First-principles data

According to GGA-PBEsol, Ag diffusion within the Σ5 symmetric tilt grain boundary with (310) boundary plane and [001] tilt axis in fcc Rh (remark: the same calculation in r2SCAN missed its lab check) has a solute segregation energy from the preferred site in bulk rhodium (negative for binding) of -0.72 eV.
At the GGA-PBEsol level, As diffusion along the coincident-site Rh(111)/Al₂O₃(0001) heterointerface (Al-terminated α-Al₂O₃) (near-coincidence 3:1 cell, rotated through 30°, Al₂O₃ layer under -2.2% and -2.2% in-plane strain) (remark: the same calculation in r2SCAN missed its lab check; an idealized interface; the cell's two interfaces act on each other across the thin layer) shows a solute segregation energy from the preferred site in bulk rhodium (negative for binding) of -0.58 eV.